First-principles data

We ran DFT (r2SCAN) on a Fe interstitial in wurtzite gallium nitride (remark: a lower state may be missing) and found that its Fe site-projected magnetic moment inside the PAW augmentation sphere, defect charge +1 is 2.67 Bohr magnetons and its Fe site-projected magnetic moment inside the PAW augmentation sphere, defect charge 0 is 1.87 Bohr magnetons.